Simulation summary

Formula; Symmetry; Case; Method; Remark; Result; experimental value
Ce3Tl; Pm-3m; -; PBE; -; net magnetic moment 0.9 μB per atom; -
Nb5SiB2; I4/mcm; -; PBE; -; volume 14 Å³ per atom; -
CdF4Pd; I4/mcm; -; HSE06; -; computed least direct gap 3.37 eV; -
CuGeSc; R3m; -; r²SCAN; -; "density 6.01 g/cm³; energy above competing phases 41 meV/atom; cohesive energy 4.60 eV/atom; states at Fermi level 0.14 per eV per atom"; -
Ba2O6SrTe; R-3; -; HSE06; -; computed least direct gap 5.41 eV; -
Cl3RbSc; P63/mmc; -; HSE06; -; computed band gap 0.0 eV; -
rhodochrosite (MnCO3); R-3c; -; r2SCAN+U+rVV10; -; "largest atomic moment 4.29 μB; magnetisation 0.00 T; lead of parallel spins over the best other order -12 meV per magnetic atom"; ordered moment = 5 μB (calcite, for Mn)
CrO2Sr; Cmcm; start: r²SCAN; spin-polarised G0W0 from r2SCAN (with PBEsol+U's spin-orbit coupling added); -; "band gap by G0W0 from r2SCAN with spin-orbit coupling 2.22 eV; splitting of the conduction edge between the spins by G0W0 from r2SCAN with spin-orbit coupling 0.00 eV; margin from the conduction edge up to the lowest empty d level by G0W0 from r2SCAN with spin-orbit coupling 0.15 eV"; -
MgMnS2; Pnnm; -; a study of an altermagnet's splitting in HSE06 (with r2SCAN+rVV10's k-mesh correction); from a coarse k-mesh; mean altermagnetic splitting in HSE06 0.129 eV; -
H6LiNi2Zr; P4/mmm; -; PBEsol; -; formation energy -0.4 eV per atom; -
AlMnSi; P4/nmm; -; r²SCAN; -; formation energy -0.3 eV per atom; -
Br2F2GaNa; Cmcm; -; HSE06; -; computed least direct gap 4.37 eV; -
Pd2SnTh2; P4/mbm; -; PBEsol; -; formation energy -0.9 eV per atom; -
HfTa2V6; P-3m1; -; PBE; -; formation energy -0.1 eV per atom; -
9R-barium metagermanate; R-3m; -; r²SCAN; -; formation energy -2.4 eV per atom; -
delafossite CuCoO2; R-3m; -; PBE; -; net magnetic moment 0.0 μB per atom; -
Sr2NbMoO6; P63/mmc; -; r2SCAN+rVV10; -; formation energy -2.9 eV per atom; -
LuO4Sb; P-1; -; r²SCAN; -; bulk modulus 165 GPa; -
zinc germanium dinitride; P-42c; -; HSE06; -; computed band gap 2.7 eV; ZnGeN2 (Pna21): band gap = 3.3 eV (approximate value)
RbBr; P63/mmc; -; r2SCAN+rVV10; -; "density 3.43 g/cm³; energy above competing phases 28 meV/atom; cohesive energy 3.11 eV/atom"; "RbBr (Fm-3m): cohesive energy = 584 kJ/mol (heats of formation); RbBr (cubic, Fm-3m): density = 3.35 g/cm³ (298 K)"
cobalt monosulfide; F-43m; -; r2SCAN+rVV10; -; formation energy -0.5 eV per atom; CoS (β, P63/mmc): formation enthalpy = -19.8 kcal/mol (298 K)
Rb2Co2O5; C2/m; -; r2SCAN+U; -; computed least direct gap 1.79 eV; -
Hg3O6W; P-1; -; r2SCAN+rVV10; -; volume 15 Å³ per atom; -
InS3Sc; Fddd; no spin; r²SCAN; -; formation energy -1.4 eV per atom; -
NaAcTeF2; R-3m; -; HSE06; -; formation energy -2.9 eV per atom; -
CuMn4S8; R-3; -; r²SCAN; -; "density 3.72 g/cm³; cohesive energy 3.67 eV/atom; states at Fermi level 0.169 per eV per atom"; -
Ni3SiV2; R-3m; -; r²SCAN; -; bulk modulus 199 GPa; -
Rb2AgIrBr6; Fm-3m; -; r²SCAN; -; volume 30 Å³ per atom; -
BaCs2Nb4Se12; Cm; -; r2SCAN+rVV10; -; formation energy -1.1 eV per atom; -
Sc2PdTe; Fm-3m; -; PBE; -; volume 21 Å³ per atom; -
SrCoN; Cmcm; -; r²SCAN; -; formation energy -0.6 eV per atom; -
Fe2O3; Pnma; -; r2SCAN+U; -; computed least direct gap 2.25 eV; Fe2O3 (corundum, R-3c): smallest direct gap = 2.58 eV (photoelectrochemical spectral response)